## B diffusion along the Σ7 (21-30)[0001] symmetric tilt grain boundary in hcp Ru
RPBE results
remark: the same calculation in r2SCAN missed its lab check
relative stability of substitutional B (energy above the lowest-energy B state there): 0.67 eV
interstitial boron energy relative to the most stable boron state there: 0.00 eV